At the r2SCAN meta-GGA level, Al at the Σ5 [001] symmetric tilt grain boundary with (210) boundary plane in fcc Ir (on Ir sites, solute coverage 1.21 atoms/nm²) shows a shortest Al-Ir distance of 2.39 Å, a Bader charge of the Al solute of 2.26 e and an expansion normal to the boundary, relative to the clean one of -0.03 Å.